Computed values

theta-Al2O3, Mg-on-Al substitution neighboring a Hf-on-Al substitution, net charge +1, electron spin 1/2, host Al sites with 6 bonds to O averaging 1.93 Å and 6 averaging 1.93 Å, symmetry close to C1
functional: r2SCAN on HSE06 geometries
remark: HSE06, which gave the structure, may spread the hole too far
total spin population on the Al atoms: -0.02 electrons
total spin population on the Hf atoms: 0.00 electrons
total spin population on the Mg atoms: 0.00 electrons
total spin population on the O atoms: 1.02 electrons

amorphous SiO2 with one OH group per six Si atoms (Si36O75H6 model), reaction Si-O + HBr → Si-Br + H-O of one molecule with one Si-O bond, one bond chosen as representative, 1.61 Å long, coordination 4 O at the attacked Si and 2 Si at the leaving O, angle at that O 170°
functional: r2SCAN+rVV10
remark: the glass is a bond-switching model; rough, as the saddle's unstable mode wasn't resolved; the attacked bond doesn't fully break; a higher saddle may lie on the way
ΔE_ZPE at the TS (vs. free gas + empty glass): 0.13 eV

AuAl2 (Fm-3m), Ag diffusion via vacancies, Al-substitutional, in a pair with V_Al, rich limits at Δμi = 0 or zero vacancy formation energy, whichever is reached first, without other compounds
functional: optB86b-vdW on r2SCAN geometries
remark: the same calculation in r2SCAN missed its lab check; diffusion in real samples may be far faster
Au-rich activation energy for diffusion via equilibrium vacancies: 1.90 eV
Al-rich activation energy for diffusion via equilibrium vacancies: 2.56 eV

MoO(PhEt) adsorbed on Mo(321) precovered with 13.2 O per nm², 1.67 nm² cell, PhEt: ethylbenzene
functional: rev-vdW-DF2
remark: the layer has a lower arrangement that the search missed
shortest adsorbate-surface Mo-Mo bond length: 2.52 Å
d(O_ads–Mo_surf), shortest: 2.10 Å
longest C-C bond length in the adsorbate: 1.53 Å
largest Mo-C bond length inside the adsorbate: 2.44 Å
d_Mo–O of the adsorbed species: 2.13 Å

MoO2Cl2 adsorbed on bare monoclinic ZrO2(001), coverage 0.93 per nm², reacted: split into MoO2Cl (on O and Zr) and Cl (on Zr), 1 Mo-Cl bond opened
functional: HSE06-D3//r2SCAN+rVV10
remark: not checked against measurements; the surface is metastable, as it has a lower form; other products may be lower
ΔE_ads, reactive, from the gas phase (exothermic < 0): -4.00 eV

shorted capacitor of polar (Pca21) Hf0.5Zr0.5O2 (001) on Ti-ended TiN(111) and under Ta-ended TaN(111), 8 cation planes thick, ordered alloy, rock-salt TiN and rock-salt TaN strained to fit the film, abrupt single-domain model, polarization counted from cubic fluorite, polarized toward the top interface
functional: PBEsol on r2SCAN+rVV10 geometries
remark: the same calculation in HSE06 missed its lab check
n-type SBH (polarization away from the interface): 0.85 eV
electron barrier Φe at the interface with positive bound polarization charge: 1.56 eV
p-type Schottky barrier with polarisation pointing away from the interface: 3.20 eV
EF − EV at the interface that the polarisation points towards: 2.49 eV

AlSb:Si (F-43m, N_Si = 2.7×10²⁰ cm⁻³, 1.56% of Al sites), periodic supercell, dopant charge state q = 0, undoped r2SCAN+rVV10 cell parameters, site point group -43m
functional: r2SCAN meta-GGA
remark: not checked against measurements
average first-shell distance around silicon: 2.661 Å
Si displacement from the substitutional site: 0.00 Å
mean radius R1 of the replaced atom's first coordination shell in the dopant-free host: 2.667 Å

gas-phase dissociative ionization e⁻ + Ti(OMe)4(SMe2) → Ti(OMe)3(SMe2) + OCH3⁺ (rearranged) + 2 e⁻
functional: B2GP-PLYP-D3(BJ)//ωB97X-D3(BJ)
remark: not checked against measurements
thermochemical onset at 0 K: 11.29 eV

Mg-segregated Cu(001)/TiN(001) coincidence interface, 1 solute per 0.83 nm², 13:9 surface unit cell match, twist angle 33.7°, TiN strain 1.5% and 1.5%
functional: RPBE
remark: not checked against measurements; an idealized interface, with no sites tried inside the TiN
lowest segregation energy, referenced to a substitutional site in bulk Cu (negative values favour segregation): -0.64 eV

InAlP2 (P-4m2), Pd-on-Al substitution
functional: r2SCAN with HSE06 band edges
remark: less sure for a partly filled d or f shell
E(+/0) - E_VBM: 0.42 eV
donor ionization energy (+/0): 1.85 eV
acceptor ionization energy (0/−): 0.90 eV
E_CBM - E(0/−): 1.37 eV
E(−/2−) - E_VBM: 1.65 eV
E_CBM - E(−/2−): 0.61 eV

Cl-terminated Si0.5Ge0.5(100)-(2×1) (one Cl per dimer atom), surface Cl atom (bonded to Al of the adsorbate; 0.5 Å below the adsorbate-free surface's top heavy atom) beside reacted AlMe3 (split into C2H6AlCl (with Cl from the slab, on Cl) and CH3 (on Si)), surface concentration Γ = 0.82 nm⁻²
functional: r2SCAN+rVV10
remark: one random arrangement of the alloy; other products may be lower
bond length between surface Cl and adsorbate Al: 2.20 Å

amorphous mixed oxide of indium, gallium and zinc in the atomic proportions 1:3:6, In atom (bonded to 5 O; 2.81 Å from the defect) at an O vacancy holding two H (charge 0; as two H on metals; the missing O was bonded to 3 In and 1 Zn; nearest metals Zn at 2.3 Å, In at 2.3 Å, In at 2.4 Å, In at 2.5 Å and In at 3.0 Å)
functional: r2SCAN meta-GGA
remark: not checked against measurements; a learned potential made the glass; with the core hole its sign may differ
In 1s XPS binding energy shift (initial-state approximation) referenced to the mean of all In sites in the defect-free film: -0.15 eV
initial-state In 1s core-level binding energy shift relative to the same atom in the defect-free structure: -0.03 eV